Calculations on monoclinic Ca3Pa2PuAs6 [C2/m] with r²SCAN+rVV10 yield a site moments (Pa) of 0.34 μB and a site moments (Pu) of 4.83 μB.
Calculations on hexagonal CaMg3Pd2 [P6/mmm] with r2SCAN meta-GGA yield a site moments (Ca) of 0.07 μB and a site moments (Pd) of 0.05 μB.
With r²SCAN+U, we obtain for Cr2VO6 [Pbcn] a site moments (V) of 0.31 μB.
With r²SCAN+U, we obtain for monoclinic MnPtSbO6 [C2/c] a site moments (Mn) of 3.52 μB.